Calculated properties

cubic strontium nickel oxide Sr3NiO4 [#221]
functional: AM05+U
remark: not the ground state
volume: 15 Å³/atom